| compound | space group | case | functional | result | observed |
|---|---|---|---|---|---|
| Y5Ru2O12 | C2/m | - | HSE06 hybrid DFT | calculated least direct gap 2.25 eV | - |
| NiPd2O3 | Cccm | - | r2SCAN+U | shear modulus 43 GPa; Young's modulus 120 GPa | - |
| ZnTe | F-43m | temperature: 300, grain: 50 | Boltzmann equation in r2SCAN+rVV10 | mean lattice thermal conductivity at 300 K by the Boltzmann equation in r2SCAN 20.49 W/(m K); lattice thermal conductivity in its worst direction at 300 K by the Boltzmann equation in r2SCAN 20.49 W/(m K); ratio of the best direction's lattice thermal conductivity to the worst's at 300 K by the Boltzmann equation in r2SCAN 1.00; mean width of the phonons, as a share of their frequency, at 300 K by the Boltzmann equation in r2SCAN 1.07 %; share of the lattice thermal conductivity that is tunnelling between modes at 300 K by the Boltzmann equation in r2SCAN 0.72 %; mean lattice thermal conductivity in r2SCAN with dispersion forces at 300 K in grains of 50 nm 5.1 W/(m K) | thermal conductivity = 18 W/(m K) (300 K, lattice part) |
| TiV2O6 | C2/m | - | r2SCAN+U | lowest optical vibration at Γ 96 cm⁻¹ | - |
| Ba2SrIr2O9 | P6_3/mmc | (10-10) face | r2SCAN meta-GGA | surface energy 0.6 J/m2 | - |
| K2SiS4 | P-1 | - | HSE06 hybrid DFT | calculated band gap 3.9 eV | - |
| Pb3Se2S | P-3m1 | - | r2SCAN+rVV10 | formation energy -0.7 eV/atom | - |
| Rb4Hf4Ge3O16 | P-4 | (102) surface | r2SCAN meta-GGA | surface energy 0.7 J/m2 | - |